First-principles data

| Compound | Case | Functional | Remark | Result |
|---|---|---|---|---|
| N2H4 adsorbate on the (110) face of fluorinated rutile TiO2, 5.2 terminal F/nm² and 5.2 bridging F/nm² | molecular adsorbate, areal density 0.87 nm⁻² | RPBE-D3//r²SCAN+rVV10 | not checked against measurements; depends on the slab's thickness; the surface is metastable, as it has a lower form | adsorption energy E_ads (negative = exothermic) -1.00 eV |
| rearranged form of amorphous Si3N4 with NH2 and NH | one impact of a neutral 25 eV H atom, incident along the normal, on a line that passes 1.12 Å from N 4.2 Å below the top and 0.41 Å from Si 5.2 Å below the top, slab at 0 K, depths below the host's highest atom, negative above it | r²SCAN molecular dynamics | one trajectory, not a mean; a learned potential made the glass | ΔE_pot at 5.6 fs 0.13 eV; ΔE_pot at 6.5 fs 0.93 eV; ΔE_pot at 8.5 fs 18.14 eV; ΔE_pot at 13.1 fs 3.09 eV; ΔE_pot at 20 fs 3.59 eV; ΔE_pot at 26.2 fs 7.40 eV |
| elementary step SiCl2I2* → SiClI2* + Cl* on the Si-terminated (210) surface of HfSi (cell with b < c < a) | - | harmonic transition-state theory on optB88-vdW//rev-vdW-DF2 | the same calculation in rev-vdW-DF2 missed its lab check on barriers; a pose with a barely broken bond is lower; it probably has a faster way to split | log₁₀ of the forward rate constant kf (s⁻¹) at 200 °C 11.5; log₁₀ of the forward rate constant kf (s⁻¹) at 300 °C 11.8; log₁₀ of the forward rate constant kf (s⁻¹) at 400 °C 12.0 |
| amorphous 2:1:3 indium-gallium-zinc oxide | Zn atom (bonded to 5 O; 3.28 Å from the defect) at an O vacancy holding one H (charge -1; as H on metal; the missing O was bonded to 2 In and 1 Ga; nearest metals In at 1.9 Å, Ga at 1.9 Å, In at 2.4 Å, Zn at 2.6 Å and Zn at 3.3 Å) | DFT-r2SCAN | such values missed their lab check; a learned potential made the glass; it may ionize in a larger cell; metals trap two of the electrons, and in HSE06 such forms are almost never as stable as charge +1 | ⁶⁷Zn quadrupole coupling constant (C_Q) -11.6 MHz; EFG tensor asymmetry 0.63 |